First-principles data

| compound | symmetry | system | theory | remark | result |
|---|---|---|---|---|---|
| IGZO | P2/m, no. 10 | (Zn_Ga–Va_Ga) defect complex, ordered cations, spin moment of 1 μB in the -1 charge state and 0 μB in the -2 charge state | HISS + one-dimensional multiphonon theory with HSE06 coupling | one charge is never the lowest (negative U); the spin is unsure; the pair isn't bound at some charges; from an extrapolated curve; other routes probably dominate; such values missed their lab check badly, and real capture can be far faster | direct multiphonon capture cross-section at 300 K (hole capture at charge -2) 3.8e-16 cm² |
| isolated Sn adatom on a 1T-PtS2 monolayer | - | - | rev-vdW-DF2 | the same calculation in r2SCAN+rVV10 missed its lab check on barriers | hopping diffusion barrier in the easiest direction 0.084 eV |
| CH3OH* dissociation to CH3O* + H* on O/Ru(10-15) with 8.9 O atoms/nm² | - | surface cell area 1.35 nm² | harmonic transition-state theory on rev-vdW-DF2 | this method missed its lab check on clean surfaces' barriers; the layer rearranges into a higher form than its reference, and a lower one may exist; the search may have missed a lower arrangement of the layer; any barrier to entering the layer is left out | log10 of the reaction probability per collision from the gas (300 °C, if the layer doesn't block it) -4.8 |
| argutite (germanium dioxide) | - | Cu_Ge, net spin moment: 2 μB for charge -1, 1 μB for charge -2 | r2SCAN | this method missed its lab check | transition level above valence band (-1/-2) 2.13 eV; transition level below conduction band (-1/-2) 0.37 eV |
| amorphous Ga-Zn oxide (Ga:Zn = 1:1) | - | Ga atom (bonded to 4 O; 3.92 Å from the defect) at an O vacancy (charge 0; the missing O was bonded to 2 Ga and 1 Zn; nearest metals Ga at 1.4 Å, Zn at 1.8 Å, Ga at 2.0 Å, Zn at 3.1 Å and Zn at 3.2 Å) | LAK on r²SCAN geometries | such values missed their lab check; a learned potential made the glass | quadrupole coupling C_Q of ⁷¹Ga -13.3 MHz |
| anatase titanium dioxide | I4_1/amd, no. 141 | Al_Ti, net spin moment: 2 μB for charge +1, 1 μB for charge 0 | r2SCAN | the same atoms are lower as another defect; one charge would lose its carrier to a band; from an extrapolated curve; such barriers missed their lab check, and real ones can be far lower | classical capture barrier from the configuration-coordinate curves (electron capture at charge +1) 0.88 eV; Marcus capture barrier (electron capture at charge +1) 1.02 eV |
| (0001)-oriented α-Al2O3 with its surface hydroxylated to 15.3 bridging OH per nm² | - | B atom (bonded to 3 O of the surface) of the adsorbed product of the step O-H* + (O)2BCl* → (O)3B* + HCl (earlier: BCl3 binds at O-H and loses Cl as HCl, then the grafted group loses Cl as HCl to another O-H), θ = 0.73 nm⁻² | HSE06 ΔSCF on r²SCAN+rVV10 geometries | not checked against measurements; the product may have lower forms | core-level B 1s binding-energy shift (relative to B bonded to 3 Cl in gaseous BCl3) -3.85 eV |
| adsorbate-free Mo (110) facet | - | Cl atom (bonded to 3 Mo of the surface) of reacted WOCl4 (split into Cl3OW (on Mo) and Cl (on Mo)), θ = 0.89 nm⁻² | r²SCAN ΔSCF on r²SCAN+rVV10 geometries | its lab check passed, but had no case like this; other products may be lower | core-level Cl 2p3/2 binding energy (from the Fermi level, calibrated to one measured line) 199.36 eV |
| vacant N site near the junction of Si2N2O with the (001) surface of Si | - | 2.4 Å from interface 1 in a-Si2N2O, coordinated by 3 Si | HSE06 | one site in one model; the defect moves or rebonds away from this site | net spin moment (charge state +1) 0.00 μB; shortest distance across the vacancy, Si-Si (charge state +1) 2.99 Å |
| cleavage of the Si–H bond in the SiH(GeH3)(OH)–H cluster model of SiGe by HF2⁻ in aqueous solution | - | associative pathway, 3 additional explicit waters, etchant concentration 1 mol/L | B3LYP-D4/C-PCM | this method missed its lab check | Gibbs energy rise at 25 °C (between the two points that set ωB97M-V's barrier) 61.7 kJ/mol |
| the aqueous cleavage of the Si-Si bond of SiF-Si at a corner of a ten-atom cage cut from silicon and capped with H, as on a (111) face (a cluster model of silicon) by OH⁻ with N(CH3)4⁺ | - | 3 further explicit waters, etchant at 1 mol/L, its parts already together, associative path | r²SCAN-D4/SMD//B3LYP-D4 | this method missed its lab check | Gibbs energy barrier at 25 °C (largest rise from the reactants or any minimum reached first) 42.5 kJ/mol; log10 of the Eyring rate per bond in s⁻¹ (25 °C, 1 mol/L of preassociated etchant) 5.3 |
| hydroxylated (111)-oriented slab of bixbyite In2O3 with 3.4 bridged OH groups per nm² | - | C atom (in C4H12NSi; bonded to 2 H, N and C; one of 2 alike) of the adsorbed product of the step O-H* + SiH2(NEt2)2 → O-SiH2(NEt2)* + HNEt2, θ = 0.56 nm⁻² | r²SCAN ΔSCF on r²SCAN+rVV10 geometries | its lab check passed, but had no case like this; the product may have lower forms | core-level C 1s binding energy (from the vacuum level of the adsorbate-free surface, calibrated to one measured line) 289.99 eV |
| monoclinic HfO2 | P21/c | Lu on Hf's site next to Si on Hf's site, charge 0, spin 1/2, about C1 symmetry, nucleus: Hf with 7 O at 2.02 to 2.27 Å, 2.12 Å from the atom with the most spin | r²SCAN on HSE06 geometries | a lower, rearranged state exists; the isotropic part lacks core polarization | isotropic ¹⁷⁷Hf hyperfine coupling a -19.3 MHz; axial ¹⁷⁷Hf hyperfine coupling b (A∥ = a + 2b) 0.72 MHz |
| cubic yttrium oxide | - | (Ge_Y–Ge_Y) defect complex, charge +2, on the Y site with 6 O at 2.25 to 2.33 Å, atom: Ge with 4 O at 1.79 to 1.82 Å, part of the defect | r²SCAN ΔSCF | such values missed their lab check | core-level Ge 2p binding-energy shift (relative to Ge on Y's site at charge +1) 0.08 eV; initial-state part of the Ge 2p shift (relative to Ge on Y's site at charge +1) 0.06 eV; final-state (screening) part of the Ge 2p shift (relative to Ge on Y's site at charge +1) 0.02 eV |
| hydroxylated m-ZrO2(-111) at a bridging OH coverage of 4.5 nm⁻² | - | surface Zr atom (bonded to 6 O; 1.3 Å below the adsorbate-free surface's top heavy atom) beside intact adsorbed GaMe3, θ = 0.75 nm⁻² | PBEsol ΔSCF on r²SCAN+rVV10 geometries | its lab check passed, but had no case like this; a bond of the surface opens; less sure, as electrons probably drifted into a level that the hole pulls down; less sure for a transition metal in a compound | core-level Zr 3d5/2 binding-energy shift (relative to the substrate's own line) 0.33 eV |
| NaCl-type ZnO with 25% Na and 25% In substitution on the cation sublattice | - | unstressed, disorder represented by a single Zn24Na12In12O48 quasirandom cell | PBEsol | not checked against measurements | lattice constant a 4.456 Å |
| wurtzite AlN | P63mc | Hf on Al's site next to interstitial H, charge -1, spin 1/2, about C1 symmetry, nucleus: Al with 4 N at 1.88 to 1.90 Å, 3.2 Å from the atom with the most spin | PBEsol on HSE06 geometries | - | net spin on the atom (in its Voronoi cell) 0.008 electrons |
| zinc-blende gallium arsenide | F-43m, no. 216 | (O_As–Si_Ga) defect complex, charge +2, Cs symmetry, local vibrational mode: the 2nd highest of 4 | r2SCAN | - | harmonic wavenumber 394 cm-1; harmonic wavenumber (64-site cell, one k-point) 397 cm-1; harmonic wavenumber (³⁰Si in place of ²⁸Si at the defect's Si) 384 cm-1; harmonic wavenumber (¹⁸O in place of ¹⁶O at the defect's O) 393 cm-1 |
| adsorbate-free Cu (111) facet | - | surface Cu atom (bonded to 9 Cu, and to Zr of the adsorbate; 0.1 Å above the adsorbate-free surface's top heavy atom) beside intact adsorbed Zr(NEtMe)4, θ = 0.67 nm⁻² | r²SCAN+rVV10 | - | shortest bond length Cu-Cu 2.46 Å; longest bond length Cu-Cu 2.58 Å; bond length Cu-Zr (to the adsorbate) 3.08 Å |
| zirconium nitride | Fm-3m, no. 225 | Ir_N, Δμi ≤ 0 and vacancy E_f ≥ 0 as the only bounds on the rich limits, no limits from other compounds | optB86b-vdW on r²SCAN geometries | not checked against measurements | solution energy (Zr-rich, Ir from bulk Ir) 2.88 eV; solution energy (N-rich, Ir from bulk Ir) 5.70 eV |
| amorphous In-Ga-Zn oxide (In:Ga:Zn = 5:1:6) | - | O atom (bonded to 1 In and 3 Zn; 2.89 Å from the defect) at interstitial H (charge +1; as a hydroxyl; nearest metals In at 2.6 Å, Zn at 2.7 Å, In at 2.8 Å, In at 2.8 Å and Ga at 2.9 Å) | LAK on r²SCAN geometries | such values missed their lab check; a learned potential made the glass | quadrupole coupling C_Q of ¹⁷O -1.46 MHz |
| P on Si's site with added H near the interface of nitrided SiO2 on the polar faces of 4H-SiC | - | 0.7 Å deep on the 4H-SiC side of interface 1, nitrided SiO2/Si-face 4H-SiC(0001) | r2SCAN | one site in one model; not checked against measurements | binding energy (positive if bound) relative to interstitial H 4.9 Å into the 4H-SiC (Fermi level at the VBM of 4H-SiC) 1.50 eV; binding energy (positive if bound) relative to interstitial H 4.9 Å into the 4H-SiC (Fermi level at mid-gap of 4H-SiC) 3.01 eV; binding energy (positive if bound) relative to interstitial H 4.9 Å into the 4H-SiC (Fermi level at the CBM of 4H-SiC) 3.18 eV |
| β-Si3N4 | P63/m | C on Si's site next to a vacancy of N, on the N site with 3 Si neighbours at a mean 1.73 Å, net spin 0 μB at charge +1 and 1 μB at charge 0 | HSE06 | such values missed their lab check | emission width at 0 K (electron capture at charge +1) 0.55 eV; emission width at 0 K (hole capture at charge 0) 0.78 eV |
| reaction Ir(MeCp)(cod)* → Ir(cyclo[C(CH2)CHCHCHCH])(cod)* + H* on Ir(211) precovered with 7.7 O per nm² | - | 1.82 nm² cell, cod: 1,5-cyclooctadiene | optB88-vdW//rev-vdW-DF2 | the same calculation in rev-vdW-DF2 missed its lab check on clean surfaces' barriers; an adsorbed state may be short-lived | activation barrier from the adsorbed reactant 1.36 eV |